Simulation summary

At the r2SCAN level, a Zn atom (neighbours O at 1.93, 1.99 and 2.00 Å; H at 1.66 Å; nearest metal Zn at 2.58 Å; 1.66 Å from the defect) at an O vacancy holding one H (charge -1; as H on metal; the missing O was bonded to 1 In, 1 Ga and 1 Zn; nearest metals In at 1.7 Å, Ga at 1.8 Å, Zn at 2.1 Å, Zn at 2.8 Å and Ga at 3.1 Å) in melt-quenched amorphous InGaZnO<sub>4</sub> (quench rate 3 K/ps) (remark: not checked against measurements; a learned potential made the glass; metals trap two of the electrons, and in HSE06 such forms are almost never as stable as charge +1; without the cell's charged background, about 0.2 eV higher per unit of positive charge; with the core hole its sign may differ) shows an initial-state Zn 1s binding energy relative to the average for zinc in the defect-free film of 0.43 eV and an initial-state zinc 1s core-electron binding energy minus that of the same atom without the defect of 0.15 eV.